CrTi3Te8 in R-3m; r2SCAN+rVV10; Cr 3d orbital occupancy per atom: 4.9; Cr 3d-band center vs. E_F (occupied states): -2.03 eV; Ti 3d orbital occupancy per atom: 2.8; Ti 3d-band center vs. E_F (occupied states): -2.23 eV; Te 5s orbital occupancy per atom: 1.8; Te 5s-band center vs. E_F (occupied states): -10.97 eV
CHf4NZn2 in P-3m1; r²SCAN; closest Hf–N contact distance: 2.24 Å; closest Hf–C contact distance: 2.26 Å; closest Hf–Zn contact distance: 2.91 Å
CoNa5O2Te in P4/mmm; r²SCAN; closest Co–O contact distance: 1.74 Å; closest Na–O contact distance: 2.34 Å; closest Na–Te contact distance: 3.22 Å
Nd2MoO4(SeO3)2 in P-1; r²SCAN; Nd 5d orbital occupancy per atom: 1.1; centre of gravity of the occupied Nd 5d states with respect to the top of the valence band: -3.42 eV; Mo 4d orbital occupancy per atom: 3.4; centre of gravity of the occupied Mo 4d states with respect to the top of the valence band: -4.30 eV; Se 4p orbital occupancy per atom: 2.1; centre of gravity of the occupied Se 4p states with respect to the top of the valence band: -4.84 eV
CaSc5Zn6 in Immm; r²SCAN; enthalpy of formation: -0.4 eV/atom
C15H11FN2O3S in P-1; r2SCAN+rVV10 shifted to the HSE06 gap; refractive index at 38° from [001] at a wavelength of 589 nm: 1.60; n (λ = 589 nm, E at 52° to b): 1.89; principal refractive index at 589 nm (40° from a): 2.18
rubidium silver magnesium fluoride (RbAgMg2F6) in P4/mmm; r²SCAN; hull distance: 11 meV atom⁻¹; cohesive energy (E_coh): 4.38 eV/atom; density: 4.67 g/cm^3
lithium lanthanum fluoride (LiLaF4) in I41/a; r²SCAN; Bader volume averaged over Li sites: 3.1 Å^3; Bader volume averaged over La sites: 17.5 Å^3; Bader volume averaged over F sites: 15.4 Å^3
Sc-Pt-In compound ScPtIn5 in P4/mmm; r²SCAN; free-carrier plasma energy without interband screening: 5.34 eV; lowest principal unscreened plasma frequency: 3.89 eV; lowest plasmon frequency: 12.00 eV; −Re(ε)/Im(ε) at a wavelength of 633 nm: 0.23; percentage of solar radiation absorbed by an opaque slab: 36 %; visible transmittance T_vis at a film thickness of 10 nm: 18 %
HfTi2Se6 in P-31m; r2SCAN+rVV10; enthalpy of formation: -1.4 eV/atom
B4Eu4F2O11 in C2/c; r²SCAN; F-site V_zz: -2.11 ×10²¹ V/m²; electric field gradient asymmetry η at the fluorine nucleus: 0.58
NdAuAs2 in Pnma; r²SCAN; elastic shear modulus: 39.4 GPa; elastic modulus: 100 GPa; Poisson's ratio ν: 0.27; density: 9.29 g/cm^3; bulk modulus: 69.2 GPa; universal anisotropy index A^U: 0.43
AsBa2Sb2Sc2 in I4/mmm; r2SCAN+rVV10; As-site V_zz: 6.18 ×10²¹ V/m²; electric field gradient asymmetry η at the arsenic nucleus: 0.00; As quadrupolar coupling constant C_Q (absolute value): 46.5 MHz; highest ν_NQR(As): 23.2 MHz
Ag-Zn-Al compound Ag8ZnAl4 in C2/m; r²SCAN; average interband dielectric loss factor ε″ over the 800–2500 nm band: 31
scandium nickel antimonide (ScNi9Sb2) in P4/mmm; r²SCAN; elastic shear modulus: 83.2 GPa; elastic modulus: 216 GPa; Poisson's ratio ν: 0.30; density: 9.05 g/cm^3; bulk modulus: 180 GPa; universal anisotropy index A^U: 0.22
BaY2Zn3 in P4/mmm; r²SCAN; spectral reflectance R(λ) at 450 nm: 50 %; spectral reflectance R(λ) at 550 nm: 51 %; spectral reflectance R(λ) at 633 nm: 53 %; spectral reflectance R(λ) at 650 nm: 52 %